Simulation summary

α-cristobalite SiO2(101) with 4.9 single silanols per nm², reaction O-Hf(MeCp)2(OMe)* + H2S → O-Hf(MeCp)2(SH)* + MeOH (co-reactant's ligand exchange; following O-H* + Hf(MeCp)2Me(OMe) → O-Hf(MeCp)2(OMe)* + CH4; the grafted Hf is bonded to one O of the surface), 1.63 nm² cell; r²SCAN+rVV10 (remark: this method missed its lab check on barriers; a higher saddle may lie on the way); activation barrier (from the adsorbed state): 1.08 eV; transition-state energy (relative to the separated reactants): 0.62 eV; reverse barrier (from the adsorbed products): 0.99 eV; overall barrier (largest rise from any state to a later one, desorption included): 1.08 eV
amorphous Si3N4 (4.3 NH2 and 4.3 NH per nm²) with MoF6 chemisorbed at a surface N-H site as N-MoF5* after loss of HF, reaction MoF5* + H2 → MoHF4* + HF, supercell area of 1.16 nm²; HSE06-D3(BJ)//r²SCAN+rVV10 (remark: not checked against measurements; its edge-sharing tetrahedra may be unusually reactive; one patch of a glass that a learned potential made; the precursor's own reaction is doubtful; the saddle may be that of another motion; the slab has a lower form); activation barrier (from the adsorbed state): 0.98 eV; transition-state energy (relative to the separated reactants): 0.88 eV
Si(100)-(2×1):Br with one Br on each dimer atom, etch step (*Si)2(*SiBr)SiBr + Br2(g) → (*Si)(*SiBr)SiBr2 + *SiBr (Br2 breaking the Si-Si back bond), cell area 1.18 nm²; rev-vdW-DF2//r²SCAN+rVV10 (remark: r2SCAN+rVV10 missed its lab check on barriers; a lower path may exist); activation barrier (from the adsorbed state): 1.83 eV; transition-state energy (relative to the separated reactants): 1.63 eV; reverse barrier: 1.61 eV; overall barrier (largest rise from any state to a later one): 1.83 eV
clean rhodium (111) surface, reaction MoF6 → MoF5* + F* (dissociative adsorption), surface supercell of 0.99 nm²; rev-vdW-DF2//r²SCAN+rVV10 (remark: r2SCAN+rVV10 missed its lab check on barriers; its electronic state is in doubt; r2SCAN+rVV10's magnetism here may be an artefact); activation barrier (from the adsorbed state): 0.42 eV; transition-state energy (relative to the separated reactants): -0.45 eV; reverse barrier: 0.05 eV; overall barrier (largest rise from any state to a later one): 0.42 eV
bare anatase TiO2(101), etch step *TiF + HF(g) → *TiF-F + H (on 1 O) (HF splitting its H-F bond; once the site has reacted with 1 HF), cell area 1.16 nm²; RPBE//r²SCAN+rVV10 (remark: not checked against measurements); activation barrier (from the adsorbed state): 0.62 eV; transition-state energy (relative to the separated reactants): 0.40 eV; reverse barrier: 0.04 eV
amorphous InGaZnO4 with 6.9×10¹⁴ OH/cm², reaction O-H* + O-SiCl3* → (O)2SiCl2* + HCl (later ligand exchange; following O-H* + SiCl4 → O-SiCl3* + HCl; the grafted Si is bonded to one O of the surface), surface supercell of 1.16 nm²; RPBE//r²SCAN+rVV10 (remark: r2SCAN+rVV10 missed its lab check on barriers; may be largely strain; one patch of a glass that a learned potential made); activation barrier: 0.91 eV; reverse barrier (from the adsorbed products): 0.95 eV
fluorine-passivated α-Al2O3(0001) with 15.3 fluorine atoms per nm², ligand transfer F* + BBr3 → Br* + BFBr2, which hands Br to a top Al atom (originally bonded to 3 O and 3 F), cell area 1.37 nm²; HSE06-D3(BJ)//r²SCAN+rVV10 (remark: r2SCAN+rVV10 missed its lab check on barriers; a surface atom is also pulled from its site); activation barrier (from the adsorbed state): 2.75 eV; transition-state energy (relative to the separated reactants): 2.27 eV; reverse barrier (from the adsorbed products): 0.70 eV; overall barrier (largest rise from any state to a later one, desorption included): 2.75 eV
amorphous hydrogenated silicon nitride (SiN:H) with 20 atomic percent hydrogen (simulation cell Si44N62H26), reaction Si-N + CH3OH → Si-OCH3 + H-N of one molecule with one Si-N bond, at one 1.79 Å bond picked for a low transition state, with the attacked Si bonded to 1 H and 3 N, and the leaving N to 1 H and 2 Si at angles of 119° and 126° to the bond; PBE0-D3(BJ) on r²SCAN+rVV10 geometries (remark: barely checked against measurements; the glass is a bond-switching model; probably about 0.2 eV too low, to judge by coupled cluster on molecules); activation barrier (from the molecule's lowest state beside the bond): 0.41 eV
otherwise clean GaAs(001)-β2(2×4), reaction PH3(g) + CH3* → PH2* + CH4(g) (exchange with a surface group; the molecule's H atom bonds to the surface group's C atom, and the rest of the molecule stays on the surface) at a surface Ga atom at the trench's edge, a neighbouring As bears H, 2.55 nm² cell; HSE06-D3(BJ)//r²SCAN+rVV10 (remark: not checked against measurements); activation barrier (from the adsorbed state): 1.60 eV; transition-state energy (relative to the separated reactants): 0.65 eV; reverse barrier (from the adsorbed products): 1.10 eV
hydroxylated m-ZrO2(-111) (4.5 bridging OH nm⁻²), reaction O-HfCl3* + H2O → O-HfCl2(OH)* + HCl (co-reactant's ligand exchange; following O-H* + HfCl4 → O-HfCl3* + HCl; the grafted Hf is bonded to two O and one OH of the surface), surface supercell of 1.33 nm²; r²SCAN+rVV10 (remark: this method missed its lab check on barriers; a higher saddle may lie on the way; a lower path may exist; the barrier may be largely the molecule's release from another site; the products lie above the transition state; the saddle covers only part of the step); activation barrier (from the adsorbed state): 1.17 eV; transition-state energy (relative to the separated reactants): -0.24 eV; overall barrier (largest rise from any state to a later one, desorption included): 1.88 eV
otherwise hydrogen-covered silicon (001)-(2×1) surface, reaction SbH3(g) → SbH2* + H* (dissociative adsorption) at the two atoms of one dimer (bare Ge and bare Ge), surface supercell of 2.36 nm²; HSE06-D3(BJ)//r²SCAN+rVV10 with a CCSD(T) cluster correction (remark: r2SCAN+rVV10 missed its lab check on barriers); activation barrier (from the adsorbed state): 0.63 eV; transition-state energy (relative to the separated reactants): -0.20 eV; reverse barrier: 2.13 eV
bare amorphous HfO2, reaction Hf(NMe2)4 → Hf(NMe2)3* + NMe2* (Hf(NMe2)4 = tetrakis(dimethylamido)hafnium), 1.19 nm² cell; HSE06-D3(BJ)//r²SCAN+rVV10 (remark: r2SCAN+rVV10 missed its lab check on barriers; one patch of a glass that a learned potential made; other bonds change too; the adsorbed molecule has a nearly broken bond); activation barrier (from the adsorbed state): 0.40 eV
amorphous Ta2O5 with 4.7 OH per 100 Å² of surface, reaction C4H12NOSi* + H2O → C4H13NOSi + OH* at a full inhibitor layer of bis(dimethylamino)dimethylsilane (bound by SiMe2(NMe2)2 + H* → SiC4H12N* + C2H7N; 3.1 per nm²), supercell area of 1.27 nm²; optB88-vdW//r²SCAN+rVV10 (remark: r2SCAN+rVV10 missed its lab check on layers' densities and losses; a lower path may exist; one patch of a glass that a learned potential made; the products lie above the transition state; the slab has a lower form); activation barrier (from the adsorbed state): 0.67 eV; transition-state energy (relative to the separated reactants): 0.02 eV
bare tetragonal SrTiO3(001), TiO2-ended, etch step Cl2(g) → Cl (on 1 O and 1 Ti) + Cl (on 1 Ti) (Cl2 breaking its Cl-Cl bond), 1.21 nm² cell; ωB97M-V//r²SCAN+rVV10 (remark: not checked against measurements; a lower path may exist); activation barrier (from the adsorbed state): 0.41 eV; transition-state energy (relative to the separated reactants): 0.11 eV; reverse barrier: 1.29 eV
(001)-oriented SnF4 surface, ligand transfer F* + SiCl4 → Cl* + SiFCl3, which hands Cl to a top Sn atom (originally bonded to 6 F), cell area 1.65 nm²; RPBE//r²SCAN+rVV10 (remark: r2SCAN+rVV10 missed its lab check on barriers); activation barrier (from the adsorbed state): 1.32 eV; transition-state energy (relative to the separated reactants): 1.74 eV; reverse barrier (from the adsorbed products): 2.12 eV; overall barrier (largest rise from any state to a later one, desorption included): 1.74 eV
clean TiN(100), reaction Hhfac → hfac* + H* (by O-H scission, with the H going to the surface's N; Hhfac = hexafluoroacetylacetone (enol)), supercell area of 1.16 nm²; rev-vdW-DF2//r²SCAN+rVV10 (remark: r2SCAN+rVV10 missed its lab check on barriers); activation barrier (from the adsorbed state): 0.74 eV; transition-state energy (relative to the separated reactants): -1.97 eV
Cu(111) (clean surface), reaction C11H19O2* + H2O → Hthd + OH* at a full inhibitor layer of 2,2,6,6-tetramethyl-3,5-heptanedione (enol) (bound by Hthd → C11H19O2* + ½ H2; 1.3 per nm²), supercell area of 1.48 nm²; r²SCAN+rVV10 (remark: this method missed its lab check on layers' densities and losses; includes a rearrangement of the surface); activation barrier (from the adsorbed state): 0.43 eV
H-terminated Ge(100)-(2×1) with one H per dimer atom, reaction Ge-H* + SiMe3(NMe2) → Ge-NMe2* + SiHMe3 (ligand's swap with surface hydrogen), surface supercell of 1.28 nm²; RPBE//r²SCAN+rVV10 (remark: not checked against measurements); activation barrier (from the adsorbed state): 2.10 eV; transition-state energy (relative to the separated reactants): 2.41 eV; reverse barrier (from the adsorbed products): 1.55 eV; overall barrier (largest rise from any state to a later one, desorption included): 2.41 eV
4H-polytype SiC, (0001) surface with bilayer steps, remaining dangling bonds terminated by H, reaction H(g) + Cl* → HCl(g) (abstraction by a radical) at a surface C atom at a step's edge, H adsorbed on a neighbouring C atom, 2.62 nm² slab cell; RPBE//r²SCAN+rVV10 (remark: r2SCAN+rVV10 missed its lab check on barriers); activation barrier (from the adsorbed state): 0.03 eV; transition-state energy (relative to the separated reactants): 0.13 eV; reverse barrier (from the adsorbed products): 1.84 eV; overall barrier (largest rise from any state to a later one, desorption included): 0.13 eV